Relaxed structures from a DFT study of interstitial O at the Si core of the Frank partial of vacancy type in SiC (P63mc)

They can include metastable forms and reference structures, such as a clean host or a free molecule. Learned potentials proposed many of the starting structures, and made any amorphous part.

The defect in the dipole's cell (C360OSi360, charge +2), relaxed in r2SCAN:
721
Lattice="15.9459 -19.0004 0.0069 16.0182 19.0004 0.1043 0 0 12.3107" pbc="T T T"
C 14.194 -6.493 0.046
C 19.483 -6.546 0.062
Si 15.979 -5.933 0.06
Si 21.235 -5.867 0.068
C 16.028 -4.062 0.09
C 21.252 -4 0.08
C 10.709 -3.71 0.062
Si 17.788 -3.439 0.093
Si 12.547 -3.338 0.093
Si 22.985 -3.326 0.08
C 17.862 -1.563 0.123
C 23.062 -1.455 0.116
Si 16.12 -0.935 0.137
Si 21.281 -0.924 0.124
C 21.203 0.915 0.114
Si 19.483 1.561 0.128
C 8.989 2.864 0.116
C 24.683 3.135 0.103
C 14.287 3.41 0.147
C 19.473 3.43 0.114
Si 10.732 3.745 0.146
Si 21.223 4.009 0.097
Si 16.022 4.059 0.132
C 10.688 5.605 0.11
Si 7.121 5.748 0.065
C 16.007 5.931 0.11
C 21.267 5.861 0.089
Si 12.456 6.373 0.111
Si 17.764 6.576 0.102
C 7.129 7.657 0.064
C 12.468 8.252 0.093
C 17.768 8.466 0.086
Si 10.66 8.678 0.086
Si 15.992 9.076 0.087
C 10.665 10.563 0.07
C 12.689 -1.513 0.169
Si 10.979 -0.87 0.223
C 16.118 0.931 0.164
Si 14.381 1.55 0.189
C 11.042 0.918 0.281
Si 24.276 1.374 0.288
Si 9.223 1.024 0.391
Si 6.364 0.231 1.225
C 8 -3.318 1.408
Si 4.466 -2.305 1.426
C 4.5 -0.356 1.355
C 16.794 -16.753 1.486
C 18.622 -14.199 1.525
C 13.234 -14.045 1.516
Si 15.038 -13.487 1.525
Si 20.413 -13.515 1.549
C 15.041 -11.574 1.548
C 9.731 -11.104 1.526
Si 13.284 -10.828 1.542
C 7.946 -8.386 1.506
Si 11.513 -8.15 1.541
C 6.167 -5.673 1.481
Si 7.972 -5.223 1.465
C 2.636 -2.901 1.458
Si 0.823 0.325 1.45
C 25.34 0.414 1.519
C 6.353 2.286 1.481
Si 2.679 2.881 1.478
C 20.404 -11.585 1.573
Si 18.611 -10.995 1.563
C 18.6 -9.095 1.579
C 13.264 -8.939 1.557
C 23.927 -8.744 1.602
Si 16.831 -8.459 1.575
Si 22.12 -8.306 1.595
C 16.845 -6.569 1.596
C 22.121 -6.435 1.605
C 11.519 -6.27 1.556
Si 18.61 -5.938 1.604
Si 13.338 -5.835 1.587
Si 23.87 -5.721 1.607
C 18.646 -4.063 1.625
C 13.396 -3.986 1.627
C 23.854 -3.899 1.608
Si 15.178 -3.42 1.634
Si 20.392 -3.405 1.628
Si 9.818 -3.012 1.604
Si 25.51 -3.001 1.595
C 29.133 -2.944 1.599
Si 24.224 -1.14 1.578
C 30.928 -0.311 1.583
Si 27.264 0.521 1.568
Si 22.147 1.55 1.577
C 27.378 2.507 1.602
Si 29.208 3.03 1.607
Si 8.04 3.308 1.629
C 22.069 3.39 1.638
Si 23.847 3.838 1.617
C 8.03 5.219 1.616
C 23.925 5.663 1.629
C 18.638 5.935 1.642
Si 25.747 6.004 1.615
Si 9.777 6.096 1.641
Si 15.121 6.536 1.646
Si 20.408 6.516 1.633
C 9.798 7.981 1.626
Si 7.984 8.374 1.605
C 15.124 8.422 1.629
C 20.417 8.395 1.621
Si 23.992 8.728 1.618
Si 13.33 8.936 1.629
Si 18.654 9.081 1.622
C 13.324 10.837 1.613
C 18.644 10.978 1.608
Si 11.516 11.286 1.61
Si 22.204 11.42 1.605
Si 16.862 11.631 1.608
C 11.507 13.204 1.605
C 16.847 13.554 1.595
Si 13.232 14.069 1.6
Si 18.646 14.173 1.585
Si 14.997 16.743 1.582
C 15.271 -1.556 1.675
C 20.468 -1.538 1.668
Si 13.543 -0.917 1.706
Si 18.711 -0.936 1.668
C 13.564 0.925 1.737
C 18.708 0.932 1.693
Si 16.956 1.565 1.698
C 11.676 3.321 1.696
C 16.891 3.44 1.671
Si 13.405 3.99 1.682
Si 18.631 4.062 1.658
C 13.37 5.841 1.653
C 9.948 -1.18 1.791
Si 11.824 1.506 1.794
C 8.764 -0.07 2.04
C 7.285 -0.561 2.611
Si 7.185 -2.51 2.903
Si 3.581 0.307 2.929
C 14.053 -16.694 3.032
Si 15.89 -16.095 3.032
Si 8.847 -7.847 3.045
C 8.833 -5.95 3.022
Si 5.317 -4.946 3.013
C 5.35 -3.002 2.975
C 1.732 -0.325 2.977
C 3.593 2.238 3.008
Si 5.412 2.91 3.03
C 15.918 -14.174 3.058
Si 17.72 -13.553 3.068
Si 12.382 -13.307 3.06
C 17.719 -11.636 3.095
C 12.376 -11.398 3.077
Si 15.945 -10.969 3.09
Si 21.267 -10.884 3.121
Si 10.635 -10.57 3.068
C 15.936 -9.076 3.108
C 21.254 -8.994 3.128
C 10.599 -8.683 3.075
Si 14.178 -8.37 3.101
Si 19.475 -8.434 3.123
Si 24.801 -8.046 3.145
C 14.195 -6.493 3.123
C 19.484 -6.544 3.141
C 24.805 -6.172 3.145
Si 15.981 -5.932 3.138
Si 21.238 -5.867 3.145
Si 10.661 -5.573 3.094
Si 26.528 -5.28 3.146
C 10.709 -3.71 3.139
Si 23.001 -3.328 3.147
C 26.502 -3.337 3.139
Si 28.178 -2.351 3.133
C 23.183 -1.416 3.141
C 28.105 -0.276 3.11
Si 29.997 0.354 3.121
Si 24.782 1.237 3.076
C 24.647 3.041 3.145
C 5.386 4.873 3.081
Si 7.12 5.747 3.142
C 7.128 7.656 3.142
C 10.666 10.56 3.148
C 21.306 10.851 3.146
C 15.978 10.98 3.15
Si 14.18 11.544 3.149
Si 19.541 11.589 3.144
C 14.156 13.489 3.14
C 19.533 13.508 3.127
Si 15.939 14.182 3.133
C 15.915 16.114 3.12
Si 17.742 16.749 3.101
C 16.03 -4.062 3.167
C 21.26 -3.994 3.158
Si 17.79 -3.439 3.169
Si 12.546 -3.339 3.17
C 17.863 -1.564 3.199
C 12.686 -1.513 3.245
Si 16.122 -0.937 3.213
Si 21.383 -0.91 3.181
C 16.125 0.928 3.233
C 21.411 0.935 3.221
Si 19.588 1.565 3.216
C 8.988 2.865 3.193
Si 26.571 3.317 3.152
C 14.29 3.409 3.223
C 19.493 3.427 3.198
Si 10.731 3.745 3.223
Si 21.238 4.002 3.192
Si 16.025 4.058 3.207
C 26.583 5.225 3.156
C 10.688 5.605 3.188
C 16.007 5.931 3.186
C 21.273 5.858 3.175
Si 23.065 6.347 3.163
Si 12.455 6.373 3.188
Si 17.764 6.575 3.178
C 23.075 8.213 3.159
C 12.469 8.252 3.17
C 17.768 8.466 3.163
Si 10.661 8.676 3.164
Si 21.318 8.965 3.157
Si 15.991 9.077 3.164
Si 10.977 -0.87 3.3
Si 14.385 1.55 3.261
C 11.04 0.918 3.357
Si 9.221 1.024 3.468
Si 6.363 0.231 4.303
C 4.5 -0.356 4.432
Si 7.972 -5.223 4.543
C 8 -3.319 4.485
C 2.636 -2.902 4.535
Si 4.466 -2.305 4.504
Si 0.807 0.324 4.527
C 16.79 -16.754 4.564
C 18.621 -14.2 4.603
C 13.235 -14.042 4.594
Si 15.038 -13.487 4.6
Si 20.411 -13.516 4.627
C 15.042 -11.573 4.624
C 9.729 -11.103 4.604
Si 18.611 -10.995 4.64
Si 13.285 -10.827 4.62
C 13.264 -8.937 4.633
C 7.947 -8.383 4.585
Si 11.513 -8.149 4.619
C 11.519 -6.269 4.634
C 6.167 -5.672 4.559
C 25.347 0.421 4.614
C 6.352 2.286 4.559
Si 2.675 2.88 4.556
C 20.403 -11.587 4.652
C 18.6 -9.096 4.656
C 23.926 -8.747 4.681
Si 16.831 -8.458 4.653
Si 22.12 -8.307 4.672
C 16.846 -6.568 4.674
C 22.121 -6.436 4.683
Si 18.611 -5.936 4.682
Si 13.338 -5.835 4.664
Si 23.868 -5.718 4.684
C 18.651 -4.06 4.701
C 13.396 -3.987 4.704
C 23.851 -3.892 4.687
Si 15.177 -3.421 4.71
Si 20.399 -3.399 4.699
Si 9.818 -3.012 4.682
Si 25.509 -2.993 4.686
C 29.119 -2.938 4.674
C 15.267 -1.557 4.747
C 20.503 -1.529 4.714
Si 24.24 -1.129 4.676
Si 18.731 -0.936 4.727
C 30.907 -0.309 4.656
Si 27.263 0.513 4.657
C 18.725 0.931 4.744
C 27.378 2.513 4.682
Si 29.206 3.03 4.681
Si 8.04 3.308 4.707
C 16.892 3.439 4.744
C 22.079 3.365 4.743
Si 23.856 3.803 4.71
Si 18.63 4.061 4.735
C 8.03 5.219 4.694
C 23.928 5.642 4.688
C 13.369 5.841 4.729
C 18.636 5.935 4.717
Si 25.745 6.005 4.704
Si 9.777 6.096 4.719
Si 15.121 6.537 4.722
Si 20.405 6.521 4.708
C 9.797 7.98 4.704
Si 7.983 8.372 4.683
C 15.123 8.423 4.706
C 20.415 8.399 4.696
Si 23.993 8.733 4.696
Si 13.329 8.937 4.706
Si 18.653 9.082 4.698
C 13.322 10.839 4.69
C 18.644 10.979 4.686
Si 11.514 11.291 4.685
Si 22.203 11.42 4.683
Si 16.862 11.631 4.686
C 11.501 13.213 4.679
C 16.848 13.554 4.672
Si 13.226 14.077 4.675
Si 18.646 14.173 4.663
Si 14.986 16.749 4.658
Si 13.541 -0.917 4.78
C 13.562 0.925 4.807
Si 16.965 1.564 4.757
C 11.676 3.321 4.772
Si 13.405 3.99 4.757
C 9.948 -1.18 4.869
Si 11.824 1.506 4.869
Si 22.187 1.525 4.883
C 8.764 -0.07 5.117
C 7.285 -0.561 5.689
Si 7.186 -2.51 5.98
C 1.73 -0.326 6.05
Si 3.58 0.307 6.005
Si 24.469 1.271 6.05
C 14.048 -16.695 6.112
Si 15.886 -16.095 6.108
C 15.916 -14.174 6.135
Si 17.719 -13.554 6.145
Si 12.383 -13.297 6.136
Si 10.637 -10.569 6.147
Si 8.848 -7.847 6.124
C 8.833 -5.95 6.1
Si 5.318 -4.946 6.091
C 5.351 -3.003 6.052
C 3.592 2.238 6.085
Si 5.412 2.91 6.107
C 17.718 -11.637 6.173
C 12.383 -11.39 6.155
Si 15.944 -10.97 6.167
Si 21.267 -10.884 6.199
C 15.936 -9.077 6.185
C 21.254 -8.995 6.206
C 10.6 -8.682 6.152
Si 14.178 -8.37 6.179
Si 19.474 -8.435 6.201
Si 24.801 -8.046 6.222
C 14.195 -6.493 6.201
C 19.482 -6.545 6.219
C 24.805 -6.171 6.222
Si 15.98 -5.933 6.215
Si 21.236 -5.867 6.222
Si 10.661 -5.573 6.172
Si 26.526 -5.278 6.225
C 16.029 -4.062 6.243
C 21.254 -3.995 6.235
C 10.709 -3.71 6.217
Si 17.789 -3.439 6.242
Si 12.547 -3.338 6.247
Si 22.992 -3.321 6.225
C 26.498 -3.338 6.229
Si 28.168 -2.349 6.213
C 23.158 -1.411 6.222
C 28.074 -0.275 6.21
Si 29.981 0.356 6.197
C 24.695 3.093 6.22
Si 26.543 3.328 6.224
C 5.385 4.873 6.159
C 26.6 5.242 6.233
Si 7.12 5.747 6.221
C 21.266 5.867 6.246
Si 23.063 6.344 6.229
C 7.128 7.656 6.22
C 23.075 8.211 6.23
C 12.469 8.252 6.248
C 17.768 8.467 6.24
Si 10.66 8.676 6.24
Si 21.318 8.965 6.233
Si 15.991 9.077 6.241
C 10.665 10.56 6.224
C 21.306 10.851 6.223
C 15.978 10.981 6.227
Si 14.179 11.545 6.225
Si 19.54 11.589 6.221
C 14.156 13.489 6.213
C 19.533 13.508 6.204
Si 15.938 14.182 6.208
C 15.914 16.114 6.194
Si 17.741 16.748 6.177
C 17.861 -1.564 6.257
C 12.687 -1.513 6.322
Si 16.12 -0.936 6.279
Si 21.346 -0.914 6.269
C 16.12 0.93 6.295
Si 14.382 1.55 6.33
Si 19.514 1.558 6.308
C 8.988 2.865 6.27
C 14.288 3.41 6.298
C 19.476 3.428 6.276
Si 10.731 3.745 6.3
Si 21.22 4.015 6.268
Si 16.022 4.058 6.281
C 10.688 5.604 6.265
C 16.007 5.931 6.262
Si 12.456 6.373 6.265
Si 17.763 6.576 6.254
Si 10.977 -0.87 6.377
C 11.041 0.918 6.434
C 21.251 0.918 6.352
Si 9.222 1.024 6.545
Si 6.364 0.231 7.38
C 4.5 -0.356 7.509
C 16.791 -16.753 7.64
C 6.167 -5.673 7.636
Si 7.973 -5.223 7.621
C 8.001 -3.318 7.563
C 2.636 -2.902 7.612
Si 4.466 -2.305 7.581
Si 0.817 0.325 7.599
C 6.353 2.286 7.636
Si 2.677 2.881 7.633
C 18.621 -14.199 7.681
C 13.232 -14.045 7.671
Si 15.035 -13.488 7.677
Si 20.412 -13.516 7.705
C 15.041 -11.574 7.701
C 20.403 -11.585 7.731
C 9.731 -11.103 7.683
Si 18.61 -10.995 7.718
Si 13.286 -10.825 7.698
C 18.599 -9.096 7.735
C 13.265 -8.936 7.712
Si 16.829 -8.46 7.731
C 7.946 -8.387 7.662
Si 22.119 -8.306 7.749
Si 11.513 -8.15 7.698
C 11.519 -6.269 7.712
Si 13.338 -5.835 7.742
C 29.127 -2.942 7.746
C 30.915 -0.312 7.723
C 25.224 0.46 7.698
Si 27.17 0.543 7.725
Si 23.851 3.833 7.749
C 16.847 13.554 7.748
Si 13.229 14.071 7.749
Si 18.646 14.173 7.74
Si 14.991 16.743 7.731
C 23.927 -8.744 7.76
C 16.843 -6.571 7.752
C 22.12 -6.435 7.76
Si 18.607 -5.941 7.76
Si 23.867 -5.717 7.758
C 18.64 -4.067 7.779
C 13.396 -3.986 7.781
C 23.846 -3.895 7.763
Si 15.178 -3.42 7.787
Si 20.385 -3.412 7.776
Si 9.819 -3.012 7.76
Si 25.497 -2.986 7.772
C 15.272 -1.555 7.822
C 20.446 -1.552 7.777
Si 24.204 -1.12 7.767
Si 18.694 -0.937 7.798
C 18.653 0.929 7.825
Si 16.925 1.565 7.836
C 27.364 2.513 7.754
Si 29.193 3.028 7.752
Si 8.041 3.308 7.785
C 11.675 3.321 7.849
C 16.88 3.442 7.823
C 22.06 3.397 7.803
Si 13.404 3.99 7.834
Si 18.619 4.066 7.811
C 8.03 5.219 7.771
C 23.923 5.664 7.758
C 13.369 5.841 7.807
C 18.633 5.939 7.795
Si 25.749 6.004 7.775
Si 9.777 6.096 7.797
Si 15.121 6.536 7.799
Si 20.404 6.521 7.786
C 9.798 7.981 7.781
Si 7.984 8.374 7.761
C 15.124 8.422 7.783
C 20.416 8.399 7.775
Si 23.993 8.727 7.773
Si 13.33 8.935 7.783
Si 18.653 9.082 7.776
C 13.324 10.836 7.767
C 18.644 10.979 7.763
Si 11.516 11.287 7.76
Si 22.204 11.419 7.761
Si 16.862 11.631 7.763
C 11.507 13.204 7.75
C 9.95 -1.18 7.947
Si 13.544 -0.916 7.856
C 13.563 0.926 7.883
Si 11.824 1.507 7.945
Si 22.078 1.554 7.914
C 8.766 -0.07 8.195
C 7.286 -0.561 8.766
Si 24.235 1.372 9.026
C 5.351 -3.002 9.13
Si 7.186 -2.51 9.058
C 1.734 -0.325 9.126
Si 3.583 0.307 9.082
C 14.05 -16.694 9.185
Si 15.895 -16.091 9.185
C 15.916 -14.174 9.213
Si 17.72 -13.553 9.223
Si 12.376 -13.303 9.21
C 12.381 -11.395 9.233
Si 15.943 -10.972 9.245
Si 10.636 -10.571 9.225
C 10.6 -8.683 9.231
Si 8.847 -7.848 9.201
C 8.834 -5.951 9.178
Si 10.662 -5.573 9.25
Si 5.318 -4.946 9.168
C 3.594 2.239 9.162
Si 5.413 2.91 9.184
C 5.386 4.873 9.236
C 17.718 -11.637 9.251
Si 21.267 -10.881 9.278
C 15.935 -9.079 9.264
C 21.256 -8.989 9.286
Si 14.177 -8.37 9.257
Si 19.474 -8.435 9.279
Si 24.8 -8.041 9.302
C 14.194 -6.493 9.279
C 19.481 -6.547 9.298
C 24.806 -6.162 9.301
Si 15.979 -5.933 9.293
Si 21.234 -5.868 9.3
Si 26.536 -5.295 9.293
C 16.026 -4.062 9.322
C 21.25 -4.003 9.316
C 10.71 -3.709 9.295
Si 17.785 -3.44 9.322
C 26.518 -3.361 9.294
Si 12.548 -3.338 9.325
Si 22.981 -3.322 9.293
Si 28.186 -2.379 9.283
C 17.855 -1.566 9.344
C 23.053 -1.454 9.257
Si 21.269 -0.925 9.31
C 28.084 -0.284 9.254
Si 30.034 0.365 9.258
C 8.989 2.864 9.348
C 24.675 3.127 9.268
Si 26.515 3.31 9.274
Si 21.218 4.013 9.342
C 26.598 5.227 9.315
C 10.688 5.605 9.343
Si 7.121 5.748 9.298
C 16.005 5.932 9.341
C 21.264 5.865 9.329
Si 23.064 6.337 9.311
Si 12.456 6.373 9.343
Si 17.762 6.577 9.332
C 7.128 7.657 9.297
C 23.075 8.206 9.312
C 12.468 8.252 9.326
C 17.768 8.467 9.318
Si 10.66 8.677 9.318
Si 21.319 8.964 9.312
Si 15.991 9.077 9.319
C 10.665 10.562 9.301
C 21.306 10.85 9.301
C 15.978 10.98 9.305
Si 14.18 11.542 9.302
Si 19.541 11.589 9.299
C 14.157 13.486 9.29
C 19.533 13.508 9.282
Si 15.94 14.18 9.285
C 15.916 16.114 9.27
Si 17.744 16.748 9.254
C 12.691 -1.512 9.401
Si 16.115 -0.935 9.363
C 16.103 0.931 9.383
C 21.164 0.912 9.377
Si 14.372 1.551 9.413
Si 19.455 1.562 9.367
C 14.283 3.41 9.377
C 19.467 3.432 9.352
Si 10.732 3.745 9.378
Si 16.017 4.06 9.361
Si 10.98 -0.87 9.455
C 11.044 0.918 9.512
Si 9.224 1.024 9.623
Si 6.365 0.231 10.457
C 8.001 -3.318 10.641
C 4.501 -0.356 10.587
C 16.794 -16.752 10.717
C 13.222 -14.057 10.749
C 7.946 -8.387 10.74
C 6.167 -5.673 10.714
Si 7.973 -5.223 10.698
C 2.636 -2.902 10.69
Si 4.467 -2.305 10.659
Si 0.825 0.325 10.677
C 6.353 2.286 10.714
Si 2.68 2.882 10.711
C 18.622 -14.199 10.758
Si 15.036 -13.494 10.756
Si 20.413 -13.515 10.783
C 15.037 -11.579 10.78
C 20.403 -11.585 10.807
C 9.728 -11.109 10.759
Si 18.61 -10.995 10.796
Si 13.285 -10.827 10.774
C 18.599 -9.096 10.812
C 13.264 -8.938 10.789
C 23.928 -8.744 10.836
Si 16.829 -8.46 10.808
Si 22.127 -8.294 10.827
Si 11.513 -8.149 10.775
C 16.842 -6.571 10.829
C 22.136 -6.413 10.838
C 11.519 -6.269 10.789
Si 18.606 -5.94 10.837
Si 13.338 -5.835 10.82
Si 23.888 -5.675 10.838
C 23.897 -3.812 10.841
Si 9.819 -3.012 10.837
Si 25.596 -2.983 10.837
C 29.133 -2.947 10.825
O 25.4 -1.33 10.841
Si 23.801 -0.907 10.837
C 30.923 -0.308 10.804
Si 27.565 0.547 10.815
C 23.802 0.872 10.836
C 27.323 2.455 10.835
Si 29.216 3.022 10.835
Si 23.857 3.793 10.842
C 8.031 5.219 10.849
C 23.921 5.638 10.849
Si 7.983 8.374 10.838
C 13.325 10.836 10.845
C 18.644 10.979 10.841
Si 11.517 11.285 10.839
Si 22.204 11.419 10.838
Si 16.862 11.631 10.841
C 11.507 13.202 10.831
C 16.847 13.554 10.827
Si 13.232 14.064 10.828
Si 18.646 14.173 10.818
Si 14.999 16.743 10.81
C 18.639 -4.066 10.858
C 13.396 -3.986 10.86
Si 15.178 -3.42 10.867
Si 20.383 -3.411 10.856
C 15.272 -1.554 10.906
C 20.454 -1.547 10.875
Si 13.544 -0.916 10.938
Si 18.694 -0.936 10.887
C 18.645 0.929 10.91
Si 22.02 1.504 10.882
Si 16.92 1.565 10.921
Si 8.041 3.308 10.862
C 11.676 3.321 10.929
C 22.069 3.349 10.873
C 16.878 3.442 10.902
Si 13.404 3.99 10.915
Si 18.616 4.067 10.889
C 13.37 5.841 10.886
C 18.632 5.939 10.873
Si 25.745 5.996 10.851
Si 9.777 6.096 10.874
Si 15.122 6.536 10.879
Si 20.403 6.523 10.864
C 9.798 7.982 10.859
C 15.125 8.422 10.862
C 20.415 8.4 10.853
Si 23.992 8.726 10.851
Si 13.331 8.935 10.861
Si 18.652 9.082 10.854
C 9.951 -1.18 11.024
C 13.564 0.926 10.969
Si 11.825 1.507 11.027
C 8.766 -0.07 11.273
C 7.286 -0.561 11.844
Si 7.186 -2.51 12.136
Si 5.318 -4.946 12.246
C 5.351 -3.002 12.207
C 1.735 -0.325 12.206
Si 3.583 0.307 12.16
C 3.594 2.239 12.24
C 14.056 -16.694 12.266
Si 15.899 -16.09 12.265
C 15.917 -14.173 12.291
Si 17.721 -13.552 12.301
Si 12.379 -13.302 12.294
C 17.718 -11.637 12.328
C 12.381 -11.395 12.309
Si 15.943 -10.972 12.323
Si 10.636 -10.571 12.299
C 15.935 -9.079 12.341
C 10.6 -8.683 12.307
Si 14.177 -8.371 12.335
Si 8.847 -7.848 12.278
C 8.833 -5.951 12.255
Si 10.661 -5.573 12.328
Si 5.413 2.91 12.262
C 5.386 4.873 12.314
Si 17.745 16.748 12.333
Si 21.268 -10.881 12.353
C 21.256 -8.989 12.359
Si 19.475 -8.434 12.356
Si 24.8 -8.042 12.374
C 24.808 -6.163 12.375
Si 26.539 -5.297 12.383
C 26.525 -3.361 12.377
Si 28.2 -2.385 12.369
C 28.135 -0.288 12.361
Si 30.054 0.363 12.362
Si 26.526 3.314 12.4
C 26.601 5.229 12.386
Si 23.065 6.337 12.389
C 23.075 8.206 12.389
Si 21.319 8.963 12.39
C 21.306 10.85 12.379
C 15.978 10.98 12.383
Si 14.18 11.542 12.382
Si 19.541 11.589 12.377
C 14.156 13.486 12.371
C 19.532 13.508 12.36
Si 15.94 14.18 12.364
C 15.917 16.114 12.35
